Crystal & Space group & Method & Result \\
\hline
Rb2HfBr2Cl4 & I4/mmm & r²SCAN+rVV10 & average partial charge on rubidium by Bader partitioning 0.88 e; average partial charge on hafnium by Bader partitioning 2.44 e; average partial charge on bromine by Bader partitioning -0.67 e; average partial charge on chlorine by Bader partitioning -0.71 e \\
α-thorium chloride & - & r²SCAN+rVV10 & average partial charge on thorium by Bader partitioning 2.64 e; average partial charge on chlorine by Bader partitioning -0.66 e \\
CaPdCuAs₂ (calcium palladium copper arsenide) & I4̄m2, tetragonal & r²SCAN & average partial charge on calcium by Bader partitioning 1.44 e; average partial charge on palladium by Bader partitioning -0.40 e; average partial charge on copper by Bader partitioning 0.18 e; average partial charge on arsenic by Bader partitioning -0.61 e \\
Eu₂O₂Te & I4/mmm, tetragonal & r²SCAN & average partial charge on europium by Bader partitioning 1.87 e; average partial charge on oxygen by Bader partitioning -1.33 e; average partial charge on tellurium by Bader partitioning -1.07 e \\
Ru3Se8 & R-3 & r²SCAN & average partial charge on ruthenium by Bader partitioning 0.45 e; average partial charge on selenium by Bader partitioning -0.17 e \\
Ca2MnSe3 & Pnma & r²SCAN & average partial charge on calcium by Bader partitioning 1.52 e; average partial charge on manganese by Bader partitioning 1.06 e; average partial charge on selenium by Bader partitioning -1.37 e \\
NaTl₂CdCl₅ (sodium thallium cadmium chloride) & Cmc2₁, orthorhombic & r²SCAN+rVV10 & average partial charge on sodium by Bader partitioning 0.87 e; average partial charge on thallium by Bader partitioning 0.75 e; average partial charge on cadmium by Bader partitioning 1.22 e; average partial charge on chlorine by Bader partitioning -0.72 e \\
TiSnO₄ (titanium tin oxide) & I4̄m2, tetragonal & r²SCAN & average partial charge on titanium by Bader partitioning 2.38 e; average partial charge on tin by Bader partitioning 2.64 e; average partial charge on oxygen by Bader partitioning -1.25 e \\
NbCo2B4 & Immm & r²SCAN & average partial charge on niobium by Bader partitioning 1.51 e; average partial charge on cobalt by Bader partitioning 0.24 e; average partial charge on boron by Bader partitioning -0.50 e \\
CaInGe & C2/m & r²SCAN & average partial charge on calcium by Bader partitioning 1.36 e; average partial charge on indium by Bader partitioning -0.17 e; average partial charge on germanium by Bader partitioning -1.19 e \\
VOF (vanadium(III) oxyfluoride) & P2/m, monoclinic & r²SCAN+U & average partial charge on vanadium by Bader partitioning 2.00 e; average partial charge on oxygen by Bader partitioning -1.22 e; average partial charge on fluorine by Bader partitioning -0.78 e \\
intermetallic VMoCr₂ & Fm3̄m, cubic & r²SCAN & average partial charge on vanadium by Bader partitioning 0.65 e; average partial charge on molybdenum by Bader partitioning -0.51 e; average partial charge on chromium by Bader partitioning -0.07 e \\